Computed values

According to r2SCAN+rVV10, MoCl5 adsorbed on α-quartz SiO2(0001) with 9.7 geminal silanols per nm² (coverage 0.70 per nm², intact) has an energy cost of deforming the surface to its adsorbed geometry of 0.36 eV, a distortion energy of the adsorbate, E$_{dist}$,ads of 0.45 eV, an interaction energy of adsorbate and substrate frozen in their adsorbed geometries of -1.69 eV, an adsorption energy contribution from nonlocal vdW correlation of -0.43 eV, a change in zero-point energy upon adsorption of 0.02 eV and a highest harmonic ν̃ of the adsorbate of 409 1/cm.